Simulation summary

harmonic transition-state theory on optB88-vdW//rev-vdW-DF2 run on the reaction MoF6* + SiH3* → MoF5* + SiH3F* on Mo(321) (remark: the same calculation in rev-vdW-DF2 missed its lab check on barriers; only an estimate, as no saddle converged; a reactant or product has no intact minimum) finished: 300 °C reverse rate constant per site at unit coverages, log10(k/s⁻¹) = -3.9
harmonic transition-state theory on optB88-vdW//rev-vdW-DF2 run on reaction SiH4* → SiH3* + H* on Si-terminated tetragonal MoSi2(112) precovered with 4.0 N(CH3)2 per nm², 1.24 nm² cell (remark: the same calculation in rev-vdW-DF2 missed its lab check on clean surfaces' barriers; an adsorbed state may be short-lived; the saddle has no imaginary mode on a rigid slab) finished: 300 °C reverse rate constant per site at unit coverages, log10(k/s⁻¹) = 0.1
harmonic transition-state theory on r²SCAN+rVV10//rev-vdW-DF2 run on reaction Ru(cyclo[C(CHCH3)CHCHCHCH])(dmpd)* → Ru(dmpd)* + cyclo[C(CHCH3)CHCHCHCH]* on Ru(10-11), dmpd: 2,4-dimethylpentadienyl (remark: the same calculation in rev-vdW-DF2 missed its lab check on barriers; the barrier may be too low, as DFT didn't follow the whole path; the saddle is mainly another motion than the bond's breaking) finished: 300 °C reverse rate constant per site at unit coverages, log10(k/s⁻¹) = 0.1
harmonic transition-state theory on rev-vdW-DF2 run on surface reaction TiCl₄(ads) + SiH₃(ads) → TiCl₃(ads) + SiH₃Cl(ads) on Si-terminated C54 TiSi₂(111) (remark: this method missed its lab check on barriers; a pose with a barely broken bond is lower; further bonds break past the saddle) finished: 300 °C reverse rate constant per site at unit coverages, log10(k/s⁻¹) = 9.5